First-principles data

Formula; Space group; Theory; Result; lab value
triclinic niobia; P-1; r²SCAN shifted to the HSE06 gap; "refractive index at long wavelengths 2.20; electronic permittivity 4.84; refractive index at 589 nm 2.28; birefringence at long wavelengths 0.059; birefringence at 589 nm 0.062; Abbe number 20"; Nb2O5 (B, C2/c): refractive index 2.64 (at 632.8 nm)
V12CoSn3; Pmmm; r2SCAN; "mean Bader charge (V) 0.42 e; mean Bader charge (Co) -1.29 e; mean Bader charge (Sn) -1.24 e"; -
orthorhombic CeIr2B2; Fddd; r2SCAN; "interband ε2 (3 eV) 18; interband ε2 (5 eV) 8.6"; -
tetragonal MnAl2Po4; I-42m; r²SCAN+rVV10; volume 34.0 Å³/atom; -
tetragonal SrCoZnGe2; I-4m2; r2SCAN; "plasma frequency 1.91 eV; rms Fermi velocity 3.17 ×10⁵ m/s; resistivity times mean free path 44.6 ×10⁻¹⁶ Ω m²; lowest plasma frequency 1.76 eV; highest plasma frequency 2.18 eV; resistivity times mean free path along best axis 34.4 ×10⁻¹⁶ Ω m²"; -
orthorhombic Rb2KCdCl5; Immm; r²SCAN+rVV10; distance to the next valence band 0.10 eV; -
C49 TiSi2; Cmcm; r2SCAN; "states at the Fermi level per eV per atom of its element (Ti 3d) 0.52; states at the Fermi level per eV per atom of its element (Si 3p) 0.073"; -
monoclinic La8PdAl2; C2/m; r2SCAN; "absorption of a small sphere in water (400 to 700 nm) 15 μm²/μm³; absorption of a small sphere in water (700 to 1350 nm) 3.9 μm²/μm³"; -